Simulation summary

Q: What does PBEsol give for the band of the O-H stretch of OH bonded to Si (one mode per cell) at the reacting site before the step O-SiMe3* + ZnEt2 → O-ZnEt* + SiMe3Et (earlier: SiMe3(NMe2) binds at O-H and loses NMe2 as HNMe2) on α-cristobalite SiO2(101) surface with 4.9 single silanol groups per nm² (1.6 nm² cell) (remark: not checked against measurements)?
A: The I_IR per cell (E ⊥ surface) is 32 km/mol.